Cu2BeI4 (space group I-42m, tetragonal), (1 0 1) facet, slab thickness = 21.0 Å
functional: WC
calculated lowest direct bandgap: 2.254 eV

NiAu2Zn (space group P4mm), (110) surface, 8.1 Å film
functional: DFT-HSE06
work function: 4.74 eV

CuNi4Y2P3 (space group P-4m2, tetragonal), neutral vacant yttrium site (Va_Y), 40 atoms/cell
functional: HSE12s
DOS within ~0.4 eV of EF: 0.334 states/eV per atom

SrI4 (space group P-1, triclinic), neutral iodine self-interstitial (I_i), 30 atoms/cell
functional: DFT-PBEsol
calculated E_LUMO − E_HOMO: 0.218 eV

Be2LiNaP2 (space group P-3m1, trigonal), (11-20) facet, slab thickness = 9.1 Å
functional: DFT-HSE06
calculated lowest direct bandgap: 2.090 eV

Ga3NiCo2 (space group P4/mmm, tetragonal), (1 1 0) facet, slab thickness = 3.9 Å
functional: HISS
DOS within ~0.2 eV of EF: 0.282 states/eV per atom
spin polarisation of the electronic states near the Fermi level: -8.54 %
largest on-site spin moment: 1.870 μB

Na2Sb2SeS3 (space group Pm, monoclinic)
functional: LAK
average electron effective mass: 0.30 m_e

Ga3PdPt4La2 (space group C222, orthorhombic), germanium on the gallium site (Ge_Ga) (8-fold site), 1-in-9 replacement
functional: HSEsol
remark: doubtful: the cells may differ in a second way, such as a distortion that only some of them made, so their differences needn't come from the stated change
DOS within ~0.4 eV of EF: 0.366 states/eV per atom

Cu3Ni2Ru2 (space group R3m, rhombohedral), (11-20) facet, slab thickness = 3.9 Å
functional: DFT-HSE06
calculated VBM–CBM gap: 0.00 eV

MoVNb2 (space group F-43m, cubic), (1 1 0) facet, slab thickness = 8.9 Å
functional: DFT-r2SCAN
work function: 4.50 eV

Bi2Pd4Ba (space group P42/mnm, tetragonal), neutral vacant bismuth site (Va_Bi), 28-atom supercell, elemental reference states
functional: DFT (LDA)
remark: doubtful: it includes the strain energy of another functional's geometry
formation energy: 1.86 eV

UN2 (space group Fm-3m), (111) surface, 18.1 Å film
functional: LDA+SOC
ionization potential (IP): 5.65 eV

LuLaO3 (space group R-3, rhombohedral), (10-11) facet, slab thickness = 9.6 Å
functional: HSE12s
calculated lowest direct bandgap: 4.122 eV
observed: bulk LuLaO3 (perovskite, Pnma): optical gap 5.6 eV

LaTiGe (space group P4/nmm), (100) surface, 4.1 Å film
functional: DFT-r2SCAN
calculated VBM–CBM gap: 0.00 eV

RhAu8 (space group I4/mmm), (110) surface, 12.1 Å film
functional: DFT-r2SCAN
work function: 5.14 eV

Ni3CoCr12Nb4Ta4 (space group C2/m, monoclinic)
functional: DFT-HSE06
DOS within ~0.4 eV of EF: 0.884 states/eV per atom